{"formula": "Li2BeSnS4", "sg": "I-4", "case": "on the lattice of Li2BeSnSe4", "xc": "HSE12s", "theoretical direct gap E_g,dir [eV]": 3.440}
{"formula": "In₅GaAsPSb₄", "sg": "No. 8", "xc": "r2SCAN", "average volume per atom [A^3/atom]": 31.3}
{"formula": "LaPtSi", "sg": "No. 109", "case": "-1.5% (001) biaxial strain", "xc": "LDA", "average volume per atom [A^3/atom]": 20.9}
{"formula": "Sc₂RhNi", "sg": "No. 123", "xc": "PBEsol", "lowest ω_opt(Γ) (< 0 if imaginary) [cm-1]": 129.6}
{"formula": "K₂PtSe₂", "sg": "No. 71", "case": "shear strain of +2.25% between the [100] and [010] directions", "xc": "r2SCAN", "E_strain [meV atom⁻¹]": 0.865, "shear stress component [GPa]": 0.455}
{"formula": "AuInTe2", "sg": "I-42d", "xc": "r2SCAN", "average volume per atom [A^3/atom]": 33.4}
{"formula": "LaIn", "sg": "No. 74", "xc": "HSE06", "theoretical electronic band gap [eV]": 0.00}
{"formula": "Ta₂Ti₃C₂N₃", "sg": "No. 187", "xc": "vdW-DF-cx", "total magnetic moment per atom [μ_B/atom]": 0.04}
{"formula": "PtCo2Al", "sg": "I-4m2", "xc": "AM05", "formation energy per atom [eV/atom]": -0.40}
{"formula": "Ag₂LiRhH₆", "sg": "No. 164", "xc": "PBEsol", "elastic-constant Debye temperature T_D [K]": 200.9}
{"formula": "Zn2PdNi", "sg": "P4/mmm", "xc": "vdW-DF2", "bulk modulus K [GPa]": 104}
{"formula": "V₂B₃", "sg": "No. 63", "xc": "AM05", "mean density of states in a window of roughly ±0.2 eV centred on E_F [states/eV per atom]": 0.395}
{"formula": "GePbCSn", "sg": "No. 115", "xc": "BEEF-vdW", "formation energy per atom [eV/atom]": 0.78}
{"formula": "Pd₂Al", "sg": "No. 36", "case": "lattice parameters set to Au₂Al values", "xc": "HSE06", "remark": "doubtful: it relaxed to a cell whose proportions differ from the given one's by over 8%", "theoretical electronic band gap [eV]": 0.00}
{"formula": "ordered Sn₁.₅Si₁.₅N₄", "sg": "No. 166", "xc": "r2SCAN", "electron band mass [m_e]": 0.22}
{"formula": "NaGaPH", "sg": "P3m1", "xc": "HSE06", "theoretical electronic band gap [eV]": 2.65}
{"formula": "Ti₆C₃N₂", "sg": "No. 12", "xc": "PET-OMAD-S (machine-learned potential)", "bulk modulus K [GPa]": 210}
{"formula": "C49 TiSi2", "sg": "Cmcm", "case": "+1% biaxial strain in the (100) plane", "xc": "SevenNet-0 (machine-learned potential)", "E_strain [meV atom⁻¹]": 1.362, "average in-plane stress (tensile positive) [GPa]": 1.471}
{"formula": "Bi₄Sb₂S₃", "sg": "No. 164", "xc": "TASK", "theoretical direct gap E_g,dir [eV]": 1.059}
{"formula": "ordered SnS₀.₂Se₀.₂Te₀.₆", "sg": "No. 8", "xc": "PET-MAD-S 1.6 (machine-learned potential)", "formation energy per atom [eV/atom]": -0.33}
{"formula": "AlB2-type VB2", "sg": "P6/mmm", "xc": "SevenNet-l3i5 (machine-learned potential)", "remark": "without LO-TO splitting", "highest phonon wavenumber at q = 0 (without LO–TO splitting) [cm-1]": 845}
{"formula": "ordered MgAg₂SiSe₂.₅S₁.₅", "sg": "No. 1", "xc": "HSE06", "remark": "doubtful: it includes the strain energy of another functional's geometry", "energy of mixing ΔE_mix (reference states: MgAg₂SiSe₄ and MgAg₂SiS₄, both in space group Pmn21) [meV atom⁻¹]": 7.686}
{"formula": "cubic ReO3", "sg": "Pm-3m", "xc": "HSE06", "lowest ω_opt(Γ) (< 0 if imaginary) [cm-1]": 376.1}
{"formula": "RbBr", "sg": "No. 194", "xc": "r2SCAN", "mass per unit volume [g cm⁻³]": 3.311, "mean distance to the closest neighbouring atom [Å]": 3.467, "unit-cell parameter a [Å]": 4.754, "cell parameter along the c axis [Å]": 8.477, "average distance between Rb and its 6 nearest neighbours [Å]": 3.467, "measured": "RbBr (Fm-3m): density 3.36 g/cm³"}
{"formula": "Sn₃Ge₈Pb", "sg": "No. 156", "case": "-2.25% (112̄0) biaxial strain", "xc": "r2SCAN", "average volume per atom [A^3/atom]": 26.4}
{"formula": "Y2S3", "sg": "P-3m1", "xc": "r2SCAN", "theoretical electronic band gap [eV]": 2.17, "measured": "Y2S3 (monoclinic, P21/m): band gap 2.58 eV"}
{"formula": "Ti₃Ir₂NiZnAl₂", "sg": "No. 38", "xc": "r2SCAN", "formation energy per atom [eV/atom]": -0.77}
{"formula": "Cu₂InAlOSe₃", "sg": "No. 1", "xc": "PBEsol", "Hill shear modulus [GPa]": 23.26, "VRH-averaged elastic modulus E [GPa]": 62.99, "ν (Hill average)": 0.354, "longitudinal sound velocity v_l (polycrystalline) [km s⁻¹]": 4.300, "transverse elastic wave velocity in the polycrystal [km s⁻¹]": 2.043, "elastic-constant Debye temperature T_D [K]": 254.5}
{"formula": "Mg₄PdAl", "sg": "No. 97", "xc": "HSE06", "bulk modulus K [GPa]": 59}
{"formula": "Cs₂MoF₅", "sg": "No. 123", "case": "(001)-plane biaxial strain: +1.5%, cell clamped out of plane", "xc": "HSE06", "remark": "not the ground state", "mean distance to the closest neighbouring atom [Å]": 2.339, "shortest F nearest-neighbour distance [Å]": 2.037, "largest F–ligand distance in the first coordination shell [Å]": 2.083}
{"formula": "Rb₂ZrCl₄Br₂", "sg": "No. 139", "xc": "PBEsol", "lowest ω_opt(Γ) (< 0 if imaginary) [cm-1]": -28.59, "average electronic part of the relative permittivity": 3.248, "zero-frequency electronic refractive index (directional average)": 1.802, "n_e − n_o": 0.055}
{"formula": "InGa₂SbAs₂", "sg": "No. 8", "xc": "PET-OMat-S (machine-learned potential)", "elastic-constant Debye temperature T_D [K]": 258.8}